DFT results

Within r²SCAN+rVV10, EtCpH adsorbed on bare Cu(111) (molecularly adsorbed at 1.14 per nm²) (remark: this method missed its lab check) is found to have an adsorption energy (negative if bound) of -1.08 eV.
Within r²SCAN+rVV10, TiBr4 adsorbed on the bare (111) facet of Rh (molecularly adsorbed at 1.01 per nm²) (remark: this method missed its lab check; partly dissociated, with a bond stretched by over 18%) is found to have an adsorption energy (negative if bound) of -3.88 eV.
Within RPA+rSE@PBEsol//r²SCAN+rVV10, AlCl3 adsorbed on hydroxylated bixbyite Y2O3(111), with 3.1 bridging OH per nm² (coverage 0.52 per nm², intact) (remark: not checked against measurements; counts from the monomer, though the vapour can be largely dimers) is found to have an adsorption energy (negative if bound) of -3.94 eV.
butanal adsorbed on amorphous Si3N4 with 4.3 NH2 and 4.3 NH per nm² (molecularly adsorbed at 0.86 per nm²) was studied in rev-vdW-DF2//r²SCAN+rVV10 (remark: not checked against measurements; one small patch, and a learned potential made the glass; the surface is metastable, as it has a lower form; at best metastable, as a reacted form is lower in r2SCAN+rVV10), where its adsorption energy (negative if bound) equals -0.69 eV.
NH3 adsorbed on the (111) face of iridium after preadsorption of 1.2 C5H4CH3 groups per nm² (supercell area of 1.61 nm²) was studied in RPBE//rev-vdW-DF2 (remark: the same calculation in rev-vdW-DF2 missed its lab check on clean surfaces), where its adsorption energy (negative if bound) equals -0.50 eV.
aniline adsorbed on fluorinated rutile TiO2(110), with 5.2 terminal F and 5.2 bridging F per nm² (molecularly adsorbed at 0.87 per nm²) was studied in rev-vdW-DF2//r²SCAN+rVV10 (remark: not checked against measurements; the gap nearly closes, so it's sensitive to the cell and method; depends on the slab's thickness; the surface is metastable, as it has a lower form), where its adsorption energy (negative if bound) equals -1.07 eV.
Within RPBE//rev-vdW-DF2, CH3C(CH2)NH2 on Al-terminated θ-CuAl2(001) (remark: the same calculation in rev-vdW-DF2 missed its lab check) is found to have an adsorption energy (negative if bound) of -0.92 eV and a formation energy (against CH4(g), NH3(g) and H2(g)) of 2.73 eV.
adsorbed HfI4 on a bare α-Al2O3 (0001) surface (molecularly adsorbed at 0.73 per nm²) was studied in rev-vdW-DF2//r²SCAN+rVV10 (remark: not checked against measurements; at best metastable, as a reacted form is lower in r2SCAN+rVV10), where its adsorption energy (negative if bound) equals -3.68 eV.